{"formula": "In6 O12 Pu1", "sg": "R-3, rhombohedral", "xc": "r2SCAN+U", "electrons per atom (filled shells, In 5s)": 0.5, "band centre from the valence band top (filled shells, In 5s) [eV]": -5.20, "electrons per atom (filled shells, In 5p)": 0.7, "band centre from the valence band top (filled shells, In 5p) [eV]": -3.41, "electrons per atom (filled shells, Pu 6d)": 1.6, "band centre from the valence band top (filled shells, Pu 6d) [eV]": -3.84}
{"formula": "Ca1 Ru4 Y1", "sg": "F-43m, cubic", "xc": "r²SCAN", "absorption of a small sphere in water (400 to 700 nm) [μm²/μm³]": 13, "absorption of a small sphere in water (700 to 1350 nm) [μm²/μm³]": 2.6}